Simulation summary

According to HSE06 (partly with r2SCAN force constants) + T-matrix and Boltzmann transport, the Fe$_{i}$ defect in zinc-blende silicon carbide (defects of charge +2, ignoring scattering from mobile carriers) (remark: the same calculation in r2SCAN missed its lab check on dopants that give free carriers; the defect's scattering is probably a little low; may not be converged in the phonon mesh) has a lattice thermal conductivity κ$_{L}$ (300 K, 1e17 defects/cm³) of 540 W/m-K, a κ$_{ph}$ (T = 300 K, n$_{def}$ = 1 × 10¹⁸ cm⁻³) of 532 W/m-K, a lattice thermal conductivity at 300 K for a defect concentration of 1 × 10¹⁹ cm⁻³ of 466 W/m-K, a 300 K lattice thermal conductivity at a defect density of 1E20 cm-3 of 267 W/m-K and a κ$_{lat}$(300 K) at a defect concentration of 1×10²¹ cm⁻³ of 103 W/m-K.

At the PBEsol (partly with r2SCAN force constants) + T-matrix and Boltzmann transport level, the Pb$_{Si}$ defect in diamond cubic silicon (charge-neutral) (remark: the same calculation in r2SCAN missed its lab check; rough, as it's largely extrapolated to long waves) shows a κ$_{lat}$(300 K) at a defect concentration of 1×10²¹ cm⁻³ of 14.9 W/m-K.

At the PBEsol (partly with r2SCAN force constants) + T-matrix and Boltzmann transport level, the H$_{i}$ defect in cubic diamond (carbon) (net charge -1 per defect, number density 1 x 10^20/cm^3, scattering by free charge carriers excluded) (remark: the same calculation in r2SCAN missed its lab check on dopants that give free carriers; from a small supercell, whose images affect the defect strongly) shows a LTC at 300 K with a 20 nm boundary MFP of 70.2 W/m-K, a LTC at 300 K with a 100 nm boundary MFP of 221 W/m-K and a LTC at 300 K with a 1000 nm boundary MFP of 559 W/m-K.

According to r2SCAN + T-matrix and Boltzmann transport, the Sn$_{Al}$ defect in zinc-blende aluminum arsenide (F-43m, cubic) (net charge +1 per defect, number density 1 x 10^20/cm^3, scattering by free charge carriers excluded) (remark: this method missed its lab check on dopants that give free carriers; the defect's scattering is probably a little low) has a LTC at 300 K with a 20 nm boundary MFP of 7.41 W/m-K, a LTC at 300 K with a 100 nm boundary MFP of 15.8 W/m-K and a LTC at 300 K with a 1000 nm boundary MFP of 27.1 W/m-K.

At the HSE06 (partly with r2SCAN force constants) + T-matrix and Boltzmann transport level, the Ge$_{Be}$ defect in wurtzite beryllia (neutral defects, 1 × 10²⁰ cm⁻³, directionally averaged) (remark: the same calculation in r2SCAN missed its lab check) shows a phonon thermal conductivity at 300 K with the defect's mass mismatch but unchanged force constants of 198 W/m-K and a lattice thermal conductivity at 300 K with defect scattering from force-constant changes only of 142 W/m-K.

According to HSE06 (partly with r2SCAN force constants) + T-matrix and Boltzmann transport, H on As's site in zinc-blende GaAs (F-43m) (charge -2, H relaxed off the site, like an interstitial beside a vacancy, no free-carrier scattering, 1e20 defects/cm³) (remark: the same calculation in r2SCAN missed its lab check on dopants that give free carriers; may not be converged in the phonon mesh; from a small supercell, whose images affect the defect strongly; rough, as an atom is too loosely held to be harmonic) has a phonon thermal conductivity at 300 K with the defect's mass mismatch but unchanged force constants of 37.5 W/m-K.

At the PBEsol (partly with r2SCAN force constants) + T-matrix and Boltzmann transport level, W on Ga's site in zinc-blende GaP (F-43m) (charge +1, 2 unpaired electrons, no free-carrier scattering, 1e20 defects/cm³) (remark: the same calculation in r2SCAN missed its lab check on dopants that give free carriers; the defect's scattering is probably a little low; leaves out scattering by the defect's spin or reorientation; from a small supercell, whose images affect the defect strongly) shows a LTC at 300 K with a 20 nm boundary MFP of 5.90 W/m-K, a LTC at 300 K with a 100 nm boundary MFP of 11.5 W/m-K and a LTC at 300 K with a 1000 nm boundary MFP of 20.1 W/m-K.

According to PBEsol (partly with r2SCAN force constants) + T-matrix and Boltzmann transport, the Er$_{Al}$ defect in 2H-aluminum nitride (neutral defects at 1e20 cm⁻³) (remark: the same calculation in r2SCAN missed its lab check) has a lattice thermal conductivity perpendicular to the c axis at 300 K of 104 W/m-K and a κ$_{L}$ ∥ c at 300 K of 108 W/m-K.